Simulation summary

| Formula | Space group | System | Functional | Result |
|---|---|---|---|---|
| Ni2AuAgSb4 | P2/m | - | WC | density of states within about 0.2 eV of the Fermi energy 0.382 states/eV per atom |
| tetragonal CoIrTi4 | P4/mmm, no. 123 | [100], [001] shear strain component = +1.2% | r²SCAN | density of states within about 0.2 eV of the Fermi energy 0.548 states/eV per atom; spin polarization near the Fermi level 4.31 % |
| Sr2Ga2Bi | Cmmm | +1% biaxial strain in the (001) plane | PBEsol | density of states within about 0.2 eV of the Fermi energy 0.602 states/eV per atom; E_strain 1.407 meV per atom; average in-plane stress (tensile positive) 0.737 GPa |
| cubic AlPtV6 | Pm-3, no. 200 | - | HSE06 | density of states within about 0.2 eV of the Fermi energy 0.502 states/eV per atom |